First-principles data

According to GAM, indium gallium silicide (In8GaSi) (P1) has a DOS within ~0.2 eV of E_F of 0.444 states/eV per atom.
At the DFT-PBEsol level, intermetallic PdAu4Ag3 (I4/mmm) (biaxially strained by +1.2% in the (001) plane) shows a DOS within ~0.2 eV of E_F of 0.307 states/eV per atom, a strain energy E_s of 1.380 meV/atom and a direction-averaged in-plane stress σ_ip (positive for tension) of 1.051 GPa.
At the DFT-PBEsol level, cadmium manganese oxide (CdMnO3) (I4/mcm) (same cell size and shape as CdTiO3) shows a DOS within ~0.2 eV of E_F of 0.158 states/eV per atom, a spin polarisation near the Fermi level of 94.58 % and a highest spin magnetic moment among all atomic sites of 2.754 μ_B.
At the DFT-PBEsol level, intermetallic MoMn2Al5 (I4/mmm) (-1.5% [100] uniaxial strain) shows a DOS within ~0.2 eV of E_F of 0.582 states/eV per atom, a spin polarisation near the Fermi level of -6.66 %, a highest spin magnetic moment among all atomic sites of 2.076 μ_B, a strain energy E_s of 1.054 meV/atom and an axial stress under uniaxial loading (tensile positive) of -1.675 GPa.
At the MS-B86bl level, Hf3ZrO2Te2 (P3m1) shows a DOS within ~0.2 eV of E_F of 0.539 states/eV per atom.
At the SCAN level, intermetallic TiNiGa (P-62m) shows a DOS within ~0.2 eV of E_F of 0.531 states/eV per atom.
According to DFT-HSE06, yttrium manganese nickel arsenide (Y2MnNi4As3) (P-4m2) has a DOS within ~0.2 eV of E_F of 0.370 states/eV per atom, a spin polarisation near the Fermi level of 9.95 % and a highest spin magnetic moment among all atomic sites of 4.035 μ_B.
According to SOGGA11, intermetallic Au2Cu3 (R-3m) (same cell size and shape as Au2Ag3) has a DOS within ~0.2 eV of E_F of 0.336 states/eV per atom.
At the WC level, Pt2ZnSi2 (C2/m) shows a DOS within ~0.2 eV of E_F of 0.284 states/eV per atom.
According to DFT-r2SCAN, intermetallic Ni4AuIn (C2/m) has a DOS within ~0.2 eV of E_F of 1.197 states/eV per atom.
At the vdW-DF-cx level, lanthanum platinum germanide (La3Pt2Ge2) (Immm) shows a DOS within ~0.2 eV of E_F of 0.811 states/eV per atom.
At the DFT-PBEsol level, intermetallic Mn2Fe3Zn4 (P-3m1) (external pressure of 12 GPa) shows a DOS within ~0.2 eV of E_F of 0.714 states/eV per atom, a spin polarisation near the Fermi level of -3.02 % and a highest spin magnetic moment among all atomic sites of 2.671 μ_B.
At the DFT (LDA) level, Sb2AsS2 (C2/m) (biaxially strained by +1.5% in the (100) plane) shows a DOS within ~0.2 eV of E_F of 0.022 states/eV per atom, a strain energy E_s of 2.675 meV/atom and a direction-averaged in-plane stress σ_ip (positive for tension) of 1.276 GPa.
At the MS2 level, intermetallic HfPtCuIn (F-43m) shows a DOS within ~0.2 eV of E_F of 0.364 states/eV per atom and an average electron speed at the Fermi level of 4.823 10⁵ m/s.
At the HSE06+D3(BJ) level, 1T-ZrTe2 (P-3m1) (-1.6% [1-100] uniaxial strain) shows a DOS within ~0.2 eV of E_F of 0.154 states/eV per atom and an average electron speed at the Fermi level of 4.498 10⁵ m/s.
According to r2SCAN+D3(BJ), 1T-NbS2 (-1% [11-20] uniaxial strain) has a DOS within ~0.2 eV of E_F of 0.578 states/eV per atom, an average electron speed at the Fermi level of 4.644 10⁵ m/s, a strain energy E_s of 0.918 meV/atom and an axial stress under uniaxial loading (tensile positive) of -1.510 GPa.